First-principles data

unsupported 6-cation-layer (111) slab cleaved from ferroelectric o-ZrO2 (Pca21), polar axis c, with 1 × (OH⁻ added on the positive face and H⁺ added on the negative face), doped with 2 Al for Zr and 1 O vacancy per 46 Å² cell, dopants in the outermost cation layer at the polarization's negative face
functional: r2SCAN+rVV10
remark: not checked against measurements; includes a lasting rearrangement of the host
mean CN_eff(Al): 4.0
mean Al bond distance: 1.789 Å
mean Al Bader charge: 2.48 e
distance between the two closest Al atoms: 2.98 Å
shortest Al–V_O distance: 2.64 Å
average bond vector change in regions remote from the dopants: 0.01 Å

unsupported 6-cation-layer (111) slab cleaved from ferroelectric o-HfO2 (Pca21), polar axis c, with 1 × (OH⁻ added on the positive face and H⁺ added on the negative face), doped with 1 Al for Hf and 1 interstitial H per 45 Å² cell, dopants in the outermost cation layer at the polarization's positive face
functional: r2SCAN+rVV10
remark: not checked against measurements
mean CN_eff(Al): 4.8
mean Al bond distance: 1.894 Å
mean Al Bader charge: 2.50 e
d_min(Al–H): 4.42 Å
average bond vector change in regions remote from the dopants: 0.00 Å